Simulation summary

When a Ga atom (neighbours O at 1.86, 1.88 and 1.89 Å; nearest metal Ga at 2.92 Å; 1.85 Å from the defect) with the most spin in its sphere at an O vacancy (charge +1; the missing O was bonded to 3 Ga; nearest metals Ga at 1.8 Å, Ga at 1.8 Å, Ga at 1.9 Å, Ga at 3.4 Å and Ga at 3.5 Å) in amorphous Ga₂O₃ is calculated with r2SCAN (remark: not checked against measurements; a learned potential made the glass; this method's Ga and In couplings were 30 to 70% too small in two measured radicals; the isotropic part lacks core polarization; this form is never the stable one in HSE06), the isotropic hyperfine coupling a_iso of gallium-69 is 2508 MHz, the smallest-magnitude principal value of the ⁶⁹Ga hyperfine tensor is 2433 MHz, the ⁶⁹Ga hyperfine coupling A_yy (intermediate-magnitude principal value) is 2434 MHz and the largest-magnitude ⁶⁹Ga A-tensor principal component is 2657 MHz.

We ran HSE06-D3//r²SCAN+rVV10 on acetylacetone (enol) adsorbed on β-Si3N4(0001) with 6.0 NH2 and 6.0 NH per nm² (coverage 0.67 per nm², reacted: split into C5H7O2 (unbound) and H (on N), 1 O-H bond opened) (remark: not checked against measurements; other products may be lower) and found that its reactive adsorption energy relative to the gas-phase molecule (negative = exothermic) is -0.60 eV.